Calculated properties

Calculations on a silicon–carbon divacancy (Va_Si–Va_C) in 3C-carborundum (#216) (3C polytype, charge -1, spin 1/2, about Cs symmetry, nucleus: Si with 4 C at 1.83 to 1.91 Å, 1.83 Å from the atom with the most spin) with DD-PBE0 on HSE06 geometries (remark: the isotropic part lacks core polarization) yield a ²⁹Si isotropic hyperfine coupling constant of 26.3 MHz and a silicon-29 dipolar hyperfine coupling constant (A∥ − A_iso)/2 of 0.52 MHz.